DFT results

With r2SCAN+rVV10, we obtain for GdYZr2Sb2 (space group I4mm) a formation energy of -0.95 eV/atom. With r2SCAN meta-GGA, we obtain for Ca2Pd6P (space group C2/m) a formation energy of -0.72 eV/atom. Calculations on Ca5Mg19Si12 (space group P-62m) with r2SCAN meta-GGA yield a formation energy of -0.29 eV/atom. Calculations on CaSc4Te6 (space group Cmcm) with r2SCAN+rVV10 yield a formation energy of -1.47 eV/atom. With r2SCAN+U, we obtain for CrNbMoO6 (space group C2/c) a formation energy of -2.45 eV/atom. With r2SCAN meta-GGA, we obtain for Sc2RuSn (space group P4/mmm) a formation energy of -0.65 eV/atom. With r2SCAN meta-GGA, we obtain for Ni2Pd5Al (space group Pbam) a formation energy of -0.30 eV/atom. Calculations on Zr3Ni2Rh2As4 (space group Pm) with r2SCAN meta-GGA yield a formation energy of -0.91 eV/atom. Calculations on EuV2Al20 (space group Fd-3m) with r2SCAN meta-GGA yield a formation energy of -0.21 eV/atom. With r2SCAN meta-GGA, we obtain for LiBa2CuH6 (space group Fm-3m) a formation energy of -0.49 eV/atom. Calculations on AcPdPtO6 (space group P-31c) with r2SCAN meta-GGA yield a formation energy of -1.43 eV/atom. With r2SCAN meta-GGA, we obtain for ScHf2Ru3 (space group P-3m1) a formation energy of -0.82 eV/atom. Calculations on BaGeP2 (space group I-42d) with r2SCAN+rVV10 yield a formation energy of -0.72 eV/atom. Calculations on MgRh2Ga2 (space group P4/mbm) with r2SCAN meta-GGA yield a formation energy of -0.65 eV/atom. With r2SCAN meta-GGA, we obtain for Nb14IrPt (space group Cmmm) a formation energy of -0.21 eV/atom. With r2SCAN+rVV10, we obtain for C12H24Si3 (space group Fdd2) a formation energy of -0.11 eV/atom.